First-principles data

transition-state theory on rev-vdW-DF2//r²SCAN+rVV10 (no better than guessing on published processes) predicts that the initial uptake of bis(acetylacetonato)dioxomolybdenum with no inhibitor on bare cubic TaN(100), distorted versus amorphous Si3N4 with 4.3 NH2 and 4.3 NH per nm² (precursor partial pressure 10 Pa) (remark: this method missed its lab check on sticking probabilities; first steps on ideal surfaces, not a film's selectivity; one patch of a glass that a learned potential made; the slab has a lower form; this approach missed its lab check on selectivity; uptake on Si3N4 may be too low; uptake on TaN(100) may be too high) has a log₁₀ of the uptake-rate ratio of TaN(100) to Si3N4 at 150 °C of 3.0, a log₁₀ of the uptake-rate ratio of TaN(100) to Si3N4 at 250 °C of 3.8 and a log₁₀ of the uptake-rate ratio of TaN(100) to Si3N4 at 350 °C of 4.2.